Calculated properties

Q: What does harmonic transition-state theory on RPBE//rev-vdW-DF2 give for *WO(OH)Cl<sub>2</sub> → *WO<sub>2</sub>Cl<sub>2</sub> + *H over W(110)?
A: The log10(k<sub>f</sub>/s⁻¹) at 200 °C is 5.5, the log10(k<sub>f</sub>/s⁻¹) at 300 °C is 6.7 and the log10(k<sub>f</sub>/s⁻¹) at 400 °C is 7.6.

Task: estimate the harmonic transition-state theory on r²SCAN+rVV10//rev-vdW-DF2 result for the reaction cyclo[C(C(C)(CH3))CHCHC(CH2)CHCH]* + O* → cyclo[C(C(C)(CH3))CHCC(CH2)CHCH]* + OH* on Ru(0001) (remark: the same calculation in rev-vdW-DF2 missed its lab check on barriers).
Answer: log10 of the forward rate constant in s⁻¹ at 200 °C, per site at unit coverages -5.3, log10 of the forward rate constant in s⁻¹ at 300 °C, per site at unit coverages -2.0, log10 of the forward rate constant in s⁻¹ at 400 °C, per site at unit coverages 0.3 and log10 of the reverse rate constant in s⁻¹ at 300 °C, per site at unit coverages 6.3

Task: estimate the harmonic transition-state theory on RPBE//rev-vdW-DF2 result for the reaction Rh(cyclo[CH2CHCHCHCHCH])(EtCp)* → Rh(EtCp)* + cyclo[CH2CHCHCHCHCH]* on Rh(111) (remark: an earlier saddle may be higher).
Answer: log10(k<sub>f</sub>/s⁻¹) at 200 °C 7.5, log10(k<sub>f</sub>/s⁻¹) at 300 °C 8.4, log10(k<sub>f</sub>/s⁻¹) at 400 °C 9.1 and log10 of the reverse rate constant in s⁻¹ at 300 °C, per site at unit coverages -2.2

Task: estimate the harmonic transition-state theory on RPBE//rev-vdW-DF2 result for the dissociation of CNH* into NH* and C* on Si-terminated C49 TiSi<sub>2</sub>(021) (lattice parameters a < c < b).
Answer: log10(k<sub>f</sub>/s⁻¹) at 200 °C 5.5, log10(k<sub>f</sub>/s⁻¹) at 300 °C 6.9, log10(k<sub>f</sub>/s⁻¹) at 400 °C 7.8 and log10 of the reverse rate constant in s⁻¹ at 300 °C, per site at unit coverages -4.1